{"formula": "glassy Si57B43 (at.%, density 2.171 g/cm³)", "xc": "r2SCAN+rVV10", "remark": "a learned potential made the glass; this method failed its lab check; its conductivities tend to be low", "AF thermal conductivity at 600 K [W/(m K)]": 0.784}
{"formula": "non-crystalline Fe76Si13B11", "xc": "DFT (r2SCAN)", "remark": "a learned potential made the glass", "vibrational specific heat (harmonic, T = 500 K) [J/(g K)]": 0.498, "vibrational specific heat (harmonic, T = 600 K) [J/(g K)]": 0.506}
{"formula": "glassy (ZnO)0.674(ZrO2)0.29(Ga2O3)0.036", "xc": "r2SCAN+rVV10", "remark": "a learned potential made the glass; this method failed its lab check; its conductivities tend to be low", "AF thermal conductivity at 100 K [W/(m K)]": 0.494, "AF thermal conductivity at 150 K [W/(m K)]": 0.659, "AF thermal conductivity at 200 K [W/(m K)]": 0.770, "AF thermal conductivity at 250 K [W/(m K)]": 0.846, "AF thermal conductivity at 400 K [W/(m K)]": 0.962, "AF thermal conductivity at 500 K [W/(m K)]": 0.996}
{"formula": "amorphous Si71La18B11 oxynitride with 27% N", "xc": "r2SCAN+rVV10", "remark": "a learned potential made the glass", "vibrational specific heat (harmonic, T = 500 K) [J/(g K)]": 0.732, "vibrational specific heat (harmonic, T = 600 K) [J/(g K)]": 0.779}
{"formula": "glassy (TiO2)0.491(Al2O3)0.17(HfO2)0.339", "xc": "r2SCAN+rVV10", "remark": "a learned potential made the glass", "average Z*(Al) [e]": 3.18, "average Z*(Hf) [e]": 5.08, "average Z*(O) [e]": -2.37, "average Z*(Ti) [e]": 4.73}
{"formula": "glassy (TiO2)0.85(HfO2)0.15", "xc": "r2SCAN with HSE06's shift", "remark": "a learned potential made the glass", "calculated optical gap E_opt from Tauc extrapolation [eV]": 4.095, "n(633 nm)": 2.368}
{"formula": "amorphous Co74B14Si7Ti5", "xc": "DFT (r2SCAN)", "remark": "a learned potential made the glass", "vibrational specific heat (harmonic, T = 500 K) [J/(g K)]": 0.478, "vibrational specific heat (harmonic, T = 600 K) [J/(g K)]": 0.485}
{"formula": "glassy Hf0.51Al0.49O1.457N0.199", "xc": "r2SCAN+rVV10", "remark": "a learned potential made the glass", "vibrational specific heat (harmonic, T = 100 K) [J/(g K)]": 0.130, "vibrational specific heat (harmonic, T = 150 K) [J/(g K)]": 0.205, "vibrational specific heat (harmonic, T = 200 K) [J/(g K)]": 0.269, "vibrational specific heat (harmonic, T = 250 K) [J/(g K)]": 0.319, "vibrational specific heat (harmonic, T = 300 K) [J/(g K)]": 0.358, "vibrational specific heat (harmonic, T = 400 K) [J/(g K)]": 0.409}